Calculated properties

Compound & System & Theory & Remark & log10[k(250 °C)/s⁻¹] for the adsorbed precursor state reacting \\
\hline
amorphous Al₂O₃ with 7.2 OH/nm² & reaction Hthd → thd* + H* (by O-H scission; Hthd = 2,2,6,6-tetramethyl-3,5-heptanedione (enol)), 2.22 nm² supercell, gas pressure 10 Pa & transition-state theory on ωB97M-V//r2SCAN+rVV10 & r2SCAN+rVV10 missed its lab check on sticking probabilities; one patch of a glass that a learned potential made; the slab has a lower form; with estimated vibrations & 2.9 \\
amorphous SiO2 with 4.1 OH per nm² & reaction O-[C5H13O2Si]* + Hf(NEtMe)4 → O-Hf(NEtMe)3* + [C5H13O2Si]NEtMe (Hf(NEtMe)4 = tetrakis(ethylmethylamido)hafnium) at a full inhibitor layer of trimethoxy(propyl)silane (bound by Si(nPr)(OMe)3 + H* → SiC5H13O2* + CH4O; 2.8 per nm²), less one molecule per cell,, 1.45 nm² cell, gas at 10 Pa & transition-state theory on ωB97M-V//r2SCAN+rVV10 & not checked against measurements; crowded by its periodic images; one patch of a glass that a learned potential made; the slab has a lower form; with estimated vibrations & -11.8 \\
β-Si3N4(0001) with 6.0 OH and 6.0 NH per nm², carrying the product of Mo(CO)6 → Mo(CO)5* + CO & reaction Mo(CO)5* + H2 → Mo(CO)4(H2)* + CO, 1.50 nm² cell, gas at 10 Pa & transition-state theory on HSE06-D3(BJ)//r2SCAN+rVV10 & not checked against measurements; the ligand could probably leave far faster unaided; the slab has a lower form & 3.3 \\
amorphous HfO₂ with 6.7 OH/nm² & reaction O-[C4H12NSi]* + HfI4 → O-HfI3* + [C4H12NSi]I at a full inhibitor layer of bis(dimethylamino)dimethylsilane (bound by SiMe2(NMe2)2 + H* → SiC4H12N* + C2H7N; 1.7 per nm²), 1.19 nm² supercell, gas pressure 10 Pa & transition-state theory on HSE06-D3(BJ)//r2SCAN+rVV10 & not checked against measurements; an unconfirmed saddle; one patch of a glass that a learned potential made; with estimated vibrations & -6.0 \\